{"compound": "a-InGaZnO₄ (cooling rate 3 K/ps)", "system": "Ga atom (bonded to 5 O; 3.29 Å from the defect) at an O vacancy holding one H (charge +1; as H on metal; the missing O was bonded to 1 Ga and 2 Zn; nearest metals Ga at 1.5 Å, Zn at 2.0 Å, Zn at 2.6 Å, Ga at 2.9 Å and Ga at 2.9 Å)", "method": "HSE06 on r2SCAN geometries", "remark": "such values missed their lab check; a learned potential made the glass; includes a lasting rearrangement of the glass", "quadrupole coupling C_Q of ⁷¹Ga [MHz]": -7.8}